[r²SCAN] ZrTi₂VSi₄ in Pmmm, #47, at 5 GPa: near-Fermi-level density of states (DOS, window half-width ≈ 0.2 eV) = 0.505 states/eV per atom
[SCAN] LiAlPb2O6 in Pmm2 (remark: doubtful): near-Fermi-level density of states (DOS, window half-width ≈ 0.2 eV) = 0.152 states/eV per atom
[LAK] GeTiSe₄ in Cmmm, #65: near-Fermi-level density of states (DOS, window half-width ≈ 0.2 eV) = 0.246 states/eV per atom
[vdW-DF-C09] D022 NbPd₃: near-Fermi-level density of states (DOS, window half-width ≈ 0.2 eV) = 0.488 states/eV per atom, Fermi-surface average of vF = 4.520 10⁵ m/s
[GGA-PBE] Pb3SnO in Pm-3m (remark: doubtful): near-Fermi-level density of states (DOS, window half-width ≈ 0.2 eV) = 0.206 states/eV per atom
[GGA-PBE] MnCoPt₃Pd₃ in P4̄m2, #115, fixed MnCoPt₃Ni₃ cell: near-Fermi-level density of states (DOS, window half-width ≈ 0.2 eV) = 1.107 states/eV per atom, spin polarization P close to the Fermi level = -21.76 %, maximum spin magnetic moment on a single atom = 3.556 Bohr magnetons
[GGA-PBE] CrWN₂ in Pmm2, #25: near-Fermi-level density of states (DOS, window half-width ≈ 0.2 eV) = 0.644 states/eV per atom, Fermi-surface average of vF = 3.277 10⁵ m/s
[GGA-PBEsol] AgSbSe₂ in P4/mmm, #123, +1.5% axial strain along [110] at fixed cross-section: near-Fermi-level density of states (DOS, window half-width ≈ 0.2 eV) = 0.276 states/eV per atom, Fermi-surface average of vF = 4.382 10⁵ m/s, E_strain = 1.800 meV/atom, uniaxial stress (tension positive) = 1.800 GPa
[LAK] ordered Hf₀.₈Ti₀.₂B in Immm, #71, fixed Hf₄TiC₅ cell: near-Fermi-level density of states (DOS, window half-width ≈ 0.2 eV) = 0.463 states/eV per atom
[GGA-PBEsol] GeVCSn in P3m1, #156 (remark: not the ground state): near-Fermi-level density of states (DOS, window half-width ≈ 0.2 eV) = 0.632 states/eV per atom, Fermi-surface average of vF = 2.863 10⁵ m/s, spin polarization P close to the Fermi level = -14.31 %, maximum spin magnetic moment on a single atom = 1.028 Bohr magnetons
[GGA-PBEsol] TaTi₃Si₄ in Pmmm, #47, +0.8% axial strain in the [100] direction: near-Fermi-level density of states (DOS, window half-width ≈ 0.2 eV) = 0.586 states/eV per atom, E_strain = 0.500 meV/atom, uniaxial stress (tension positive) = 1.263 GPa
[WC] NbNiCuAl in P4mm, #99: near-Fermi-level density of states (DOS, window half-width ≈ 0.2 eV) = 0.784 states/eV per atom, Fermi-surface average of vF = 4.367 10⁵ m/s